Simulation summary

compound & space group & theory & result \\
\hline
tetragonal Ag$_{2}$La$_{2}$O$_{2}$STe & P4mm, #99 & r2SCAN & elastic constant (C11) 144 GPa; elastic constant (C12) 49.1 GPa; elastic constant (C13) 50.6 GPa; elastic constant (C33) 88.5 GPa; elastic constant (C44) 30.9 GPa; elastic constant (C66) 43.7 GPa \\
YPdAuSn & F-43m & r2SCAN & elastic constant (C11) 118 GPa; elastic constant (C12) 104 GPa; elastic constant (C44) 29.6 GPa \\